Calculated properties

hydroxylated anatase TiO2(001), with 4.7 terminal OH per nm², surface Ti atom (bonded to 5 O, and to N of the adsorbate; 1.5 Å below the adsorbate-free surface's top heavy atom) beside intact adsorbed trimethyl(pyrrolidino)silane, coverage 0.78 per nm² by r2SCAN ΔSCF on r2SCAN+rVV10 geometries (remark: its lab check passed, but had no case like this; the real surface's full reconstruction is left out; its calibration, in a metal, may not carry over; at best metastable, as a reacted form is lower; less sure for a transition metal in a compound) => Ti 2p3/2 BE (vs. E_vac of the adsorbate-free surface, one-point calibration to experiment) 463.31 eV